Simulation summary

Compound & Case & Method & Remark & ²⁷Al quadrupolar coupling constant [MHz] & N↑ − N↓ in the atom's Voronoi cell [electrons] \\
\hline
corundum (Al₂O₃) & Cl-Mg pair (ClO–MgAl), charge +1, spin 1/2, about C1 symmetry, nucleus: Al with 6 O at 1.82 to 2.03 Å, 1.86 Å from the atom with the most spin & DD-PBE0 on HSE06 geometries & this charge is never the stable one & -3.21 & -0.010 \\
2H-AlN & Si-Ti pair (SiAl–TiAl), charge -1, spin 3/2, about C1 symmetry, nucleus: Al with 4 N at 1.84 to 1.95 Å, 2.9 Å from the atom with the most spin & DD-PBE0 on HSE06 geometries & - & -6.43 & 0.116 \\